{"compound": "orthorhombic In₂AlAs₂Sb", "space_group": "Imm2", "method": "PBE", "remark": "doubtful: it includes the strain energy of another functional's geometry", "E_form [eV atom⁻¹]": -0.23}
{"compound": "WMo₂", "system": "(001)-oriented film, slab thickness ca. 13 Å, Miller indices {110} referred to the underlying cubic lattice", "method": "PBEsol", "density of states within about 0.2 eV of the Fermi energy [states/eV per atom]": 0.768}